First-principles data

We ran DFT-LDA on NiAgCu₂ (I4̄m2) and found that its density of states within about 0.2 eV of the Fermi level is 0.482 states/eV per atom and its mean Fermi velocity is 5.698 10⁵ m/s.